Calculated properties

MgF<sub>2</sub> (magnesium difluoride) (P4<sub>2</sub>/mnm, #136), rutile-type, [001] uniaxial tension, all other stress components relaxed / HSE06 on r2SCAN geometries (remark: past the first instability in r2SCAN; on a coarse k-mesh that may miss the band edges) / band gap at the r2SCAN maximum stress: 7.81 eV
AlN (P63mc), cleavage through a sheet of Sb on N sites in the (10-10) plane, wurtzite structure, 1.62 Sb per nm² or 1 per 4 primitive cells of the plane, neutral cell, cut between atomic planes 1.79 Å apart, with Al and N outermost on both sides / r2SCAN (remark: on a k-mesh that may miss the band edges) / calculated bandgap at a rigid opening displacement of 0.25 Å: 2.73 eV / calculated bandgap at a rigid opening displacement of 0.45 Å: 2.38 eV / calculated bandgap at a rigid opening displacement of 0.65 Å: 2.02 eV / calculated bandgap at a rigid opening displacement of 0.9 Å: 1.59 eV / calculated bandgap at a rigid opening displacement of 1.4 Å: 0.97 eV / calculated bandgap at a rigid opening displacement of 2.2 Å: 0.53 eV
GaN (gallium mononitride) (P6<sub>3</sub>mc, #186), ordered alloy with B substituting for 1 of 8 Ga atoms, B4 parent lattice, cell formula Ga<sub>7</sub>BN<sub>8</sub>, cell symmetry P3m1, total charge 0, tensile axis [0001], uniaxial stress conditions / r2SCAN (remark: on a k-mesh that may miss the band edges) / calculated HOMO–LUMO gap under 0% tensile strain (zero if the dopant introduces carriers): 2.53 eV / calculated HOMO–LUMO gap under 1% tensile strain (zero if the dopant introduces carriers): 2.46 eV / calculated HOMO–LUMO gap under 2.5% tensile strain (zero if the dopant introduces carriers): 2.33 eV / calculated HOMO–LUMO gap under 5% tensile strain (zero if the dopant introduces carriers): 2.08 eV / calculated HOMO–LUMO gap under 6.2% tensile strain (zero if the dopant introduces carriers): 1.95 eV / calculated HOMO–LUMO gap under 7.5% tensile strain (zero if the dopant introduces carriers): 1.82 eV
InAs (indium monoarsenide) (F-43m, #216), strained along the (100) plane normal, no lateral cell relaxation / HSE06 on r2SCAN geometries (remark: on a coarse k-mesh that may miss the band edges) / band gap at the r2SCAN maximum stress: 0.00 eV